G0W0@ωB97X-D3(BJ)//ωB97X-D3(BJ) run on gaseous CF2ClI, name: chlorodifluoroiodomethane (remark: not checked against measurements) finished: EB of occupied level 10 (numbered from the HOMO, degenerate levels grouped) = 20.1 eV, EB of occupied level 11 (numbered from the HOMO, degenerate levels grouped) = 22.1 eV, EB of occupied level 12 (numbered from the HOMO, degenerate levels grouped) = 23.5 eV, EB of occupied level 13 (numbered from the HOMO, degenerate levels grouped) = 27.4 eV, EB of occupied level 14 (numbered from the HOMO, degenerate levels grouped) = 38.6 eV, EB of occupied level 15 (numbered from the HOMO, degenerate levels grouped) = 40.4 eV
G0W0@ωB97X-D3(BJ)//ωB97X-D3(BJ) run on gaseous CCl2BrI, name: bromodichloroiodomethane (remark: not checked against measurements) finished: EB of occupied level 10 (numbered from the HOMO, degenerate levels grouped) = 22.6 eV, EB of occupied level 11 (numbered from the HOMO, degenerate levels grouped) = 25.2 eV, EB of occupied level 12 (numbered from the HOMO, degenerate levels grouped) = 26.0 eV, EB of occupied level 13 (numbered from the HOMO, degenerate levels grouped) = 28.6 eV